DFT results

non-crystalline In-Ga oxide of metal composition In:Ga = 1:1, hydroxyl's O at interstitial H (charge +1) by r²SCAN (remark: such values missed their lab check; a learned potential made the glass; some sites include a lasting rearrangement of the glass) => size of the quadrupole coupling C_Q of ¹⁷O (mean over 32 sites) 5.51 MHz, size of the quadrupole coupling C_Q of ¹⁷O (lowest of 32 sites) 1.91 MHz, size of the quadrupole coupling C_Q of ¹⁷O (highest of 32 sites) 6.88 MHz, scatter (1σ) of the size of the quadrupole coupling C_Q of ¹⁷O (over 32 sites) 1.16 MHz, size of the quadrupole coupling C_Q of ¹⁷O (mean over the 5 sites where it's bonded to 2 In) 5.80 MHz, size of the quadrupole coupling C_Q of ¹⁷O (mean over the 9 sites where it's bonded to 2 In and 1 Ga) 5.02 MHz